crystal & symmetry & system & method & remark & result \\
\hline
InLiO$_{8}$Rh$_{4}$ & F$\bar{4}$3m, no. 216 & - & GW (G₀W₀@r2SCAN) & - & computed least direct gap 1.94 eV; computed band gap with spin-orbit coupling 1.95 eV; computed least direct gap with spin-orbit coupling 1.95 eV \\
Br$_{12}$Fr$_{5}$Sb$_{2}$ & C2/m, no. 12 & - & r2SCAN+rVV10 & - & net spin moment (with spin-orbit coupling) 0.93 μB per formula unit \\
SrCrO4 & P21/c & on the r2SCAN structure & G₀W₀@r2SCAN & - & computed least direct gap 5.10 eV \\
IrTi$_{3}$Zr$_{2}$ & R$\bar{3}$m, no. 166 & Mössbauer signal from 193Ir nuclei & r2SCAN meta-GGA & - & quadrupole splitting (Ir) 3.86 mm/s; field gradient Vzz (Ir) 25.1 ×10²¹ V/m²; field gradient's asymmetry (Ir) 0.00 \\
ClH$_{2}$NdO$_{2}$ & P2$_{1}$/m, no. 11 & - & r2SCAN meta-GGA & - & hole polaron mass 4.6 m_e \\
AuPS$_{2}$ & Cm, no. 8 & Mössbauer signal from 197Au nuclei & r2SCAN+rVV10 & - & quadrupole splitting (Au) 3.41 mm/s; field gradient Vzz (Au) 32.0 ×10²¹ V/m²; field gradient's asymmetry (Au) 0.13 \\
AuCu$_{4}$U & F$\bar{4}$3m, no. 216 & Mössbauer signal from 197Au nuclei & r2SCAN meta-GGA & - & quadrupole splitting (Au) -0.24 mm/s; field gradient Vzz (Au) -2.28 ×10²¹ V/m²; field gradient's asymmetry (Au) 0.00 \\
Ca$_{3}$H$_{2}$Pb & Cmcm, no. 63 & - & r2SCAN with spin–orbit coupling & The undoped crystal's own electrons and holes change the coefficient by 10 μV/K or more up to 10¹⁸ per cm³ at 300 K, up to 10¹⁹ at 600 K and up to 10¹⁹ at 900 K, and the second set's often at heavier doping and lower temperature too. Those values hang on the gap, and on giving electrons and holes the same relaxation time. r2SCAN usually makes a gap too narrow. HSE06 gives these bands a gap of 0.26 eV & undoped conductivity over relaxation time (a, 600 K) 0.77 ×10¹⁸ per Ω m s \\